At the r2SCAN level, SnK2Se3 (P-1) shows a volume of 33.8 Å³ per atom.